{"compound": "Si", "system": "nickel at an interstitial site neighboring substitutional selenium, in its lowest form at each charge", "method": "DD-r2SCAN", "lowest eigenvalue of the elastic dipole tensor in charge state 0 (positive for lattice expansion) [eV]": 2.1, "middle principal value of the elastic dipole tensor Pij at q = 0 (positive = expands the crystal) [eV]": 2.8, "largest principal value of the elastic dipole tensor in charge state 0 (positive for lattice expansion) [eV]": 8.2}
{"compound": "alpha-quartz SiO2", "system": "germanium-on-silicon substitution neighboring a carbon-on-silicon substitution, in its lowest form at each charge", "method": "hybrid DFT (HSE06)", "remark": "the supercell may bias an open shell's anisotropy; not checked against measurements", "lowest diagonal component of the elastic dipole tensor in its principal axes, for charge state +1 and a Fermi level at the valence band edge (positive if it swells the crystal) [eV]": -6.5, "middle principal elastic dipole moment at charge +1, Fermi level at VBM (sign convention: positive expands the crystal) [eV]": -5.4, "largest elastic dipole eigenvalue at charge +1, Fermi energy at the valence-band maximum (positive if the lattice expands) [eV]": 2.5}
{"compound": "4H-SiC", "space_group": "P6_3mc", "system": "hydrogen at an interstitial site neighboring a scandium-on-silicon substitution, in its lowest form at each charge", "method": "DFT (r2SCAN)", "remark": "not checked against measurements", "lowest eigenvalue of the elastic dipole tensor in charge state 0 (positive for lattice expansion) [eV]": 11.8, "middle principal value of the elastic dipole tensor Pij at q = 0 (positive = expands the crystal) [eV]": 16.8, "largest principal value of the elastic dipole tensor in charge state 0 (positive for lattice expansion) [eV]": 18.2}
{"compound": "monoclinic HfO2", "space_group": "P21/c", "system": "La on Hf's site next to Sn on Hf's site, in its lowest form at each charge", "method": "hybrid DFT (HSE06)", "remark": "not checked against measurements", "lowest diagonal component of the elastic dipole tensor in its principal axes, for charge state -1 and a Fermi level at the valence band edge (positive if it swells the crystal) [eV]": 13.2, "middle principal elastic dipole moment at charge -1, Fermi level at VBM (sign convention: positive expands the crystal) [eV]": 18.3, "largest elastic dipole eigenvalue at charge -1, Fermi energy at the valence-band maximum (positive if the lattice expands) [eV]": 30.8}
{"compound": "wurtzite GaN", "space_group": "P63mc", "system": "Fe on Ga's site next to a vacancy of N, in its lowest form at each charge", "method": "DFT (r2SCAN)", "remark": "not checked against measurements", "lowest diagonal component of the elastic dipole tensor in its principal axes, for charge state -1 and a Fermi level at the valence band edge (positive if it swells the crystal) [eV]": -12.7, "middle principal elastic dipole moment at charge -1, Fermi level at VBM (sign convention: positive expands the crystal) [eV]": -3.8, "largest elastic dipole eigenvalue at charge -1, Fermi energy at the valence-band maximum (positive if the lattice expands) [eV]": -3.8}
{"compound": "tetragonal rutile SnO2", "system": "iron-on-tin substitution, in its lowest form at each charge", "method": "DFT (r2SCAN)", "remark": "the supercell may bias an open shell's anisotropy; not checked against measurements", "lowest diagonal component of the elastic dipole tensor in its principal axes, for charge state +1 and a Fermi level at the valence band edge (positive if it swells the crystal) [eV]": -15.9, "middle principal elastic dipole moment at charge +1, Fermi level at VBM (sign convention: positive expands the crystal) [eV]": -14.3, "largest elastic dipole eigenvalue at charge +1, Fermi energy at the valence-band maximum (positive if the lattice expands) [eV]": -9.5}
{"compound": "beta-Ga2O3", "space_group": "C2/m", "system": "interstitial oxygen neighboring an indium-on-gallium substitution, in its lowest form at each charge", "method": "DD-r2SCAN", "remark": "the pair may not be bound; not checked against measurements", "lowest eigenvalue of the elastic dipole tensor in charge state 0 (positive for lattice expansion) [eV]": 14.9, "middle principal value of the elastic dipole tensor Pij at q = 0 (positive = expands the crystal) [eV]": 21.0, "largest principal value of the elastic dipole tensor in charge state 0 (positive for lattice expansion) [eV]": 22.3}
{"compound": "diamond (C)", "system": "substitutional aluminum neighboring substitutional aluminum, in its lowest form at each charge", "method": "DFT (r2SCAN)", "lowest eigenvalue of the elastic dipole tensor in charge state 0 (positive for lattice expansion) [eV]": 19.3, "middle principal value of the elastic dipole tensor Pij at q = 0 (positive = expands the crystal) [eV]": 60.4, "largest principal value of the elastic dipole tensor in charge state 0 (positive for lattice expansion) [eV]": 60.4}
{"compound": "BN", "space_group": "F-43m", "system": "silicon-on-boron substitution neighboring a carbon-on-boron substitution, in its lowest form at each charge", "method": "DFT (r2SCAN)", "remark": "not checked against measurements", "lowest eigenvalue of the elastic dipole tensor in charge state 0 (positive for lattice expansion) [eV]": 7.4, "middle principal value of the elastic dipole tensor Pij at q = 0 (positive = expands the crystal) [eV]": 16.1, "largest principal value of the elastic dipole tensor in charge state 0 (positive for lattice expansion) [eV]": 37.2}
{"compound": "α-Al2O3", "space_group": "R-3c", "system": "nitrogen-on-oxygen substitution neighboring a magnesium-on-aluminum substitution, in its lowest form at each charge", "method": "hybrid DFT (HSE06)", "remark": "the supercell may bias an open shell's anisotropy; not checked against measurements", "lowest diagonal component of the elastic dipole tensor in its principal axes, for charge state -1 and a Fermi level at the valence band edge (positive if it swells the crystal) [eV]": 4.3, "middle principal elastic dipole moment at charge -1, Fermi level at VBM (sign convention: positive expands the crystal) [eV]": 14.8, "largest elastic dipole eigenvalue at charge -1, Fermi energy at the valence-band maximum (positive if the lattice expands) [eV]": 15.6}
{"compound": "zircon-type HfSiO4", "system": "silicon vacancy neighboring a titanium-on-hafnium substitution, in its lowest form at each charge", "method": "DFT (r2SCAN)", "remark": "the supercell may bias an open shell's anisotropy; not checked against measurements", "lowest diagonal component of the elastic dipole tensor in its principal axes, for charge state -3 and a Fermi level at the valence band edge (positive if it swells the crystal) [eV]": 6.6, "middle principal elastic dipole moment at charge -3, Fermi level at VBM (sign convention: positive expands the crystal) [eV]": 7.1, "largest elastic dipole eigenvalue at charge -3, Fermi energy at the valence-band maximum (positive if the lattice expands) [eV]": 17.3}
{"compound": "tetragonal GeO2", "system": "fluorine-on-oxygen substitution neighboring an aluminum-on-germanium substitution, in its lowest form at each charge", "method": "hybrid DFT (HSE06)", "remark": "not checked against measurements", "lowest eigenvalue of the elastic dipole tensor in charge state 0 (positive for lattice expansion) [eV]": -2.8, "middle principal value of the elastic dipole tensor Pij at q = 0 (positive = expands the crystal) [eV]": -0.5, "largest principal value of the elastic dipole tensor in charge state 0 (positive for lattice expansion) [eV]": 6.0}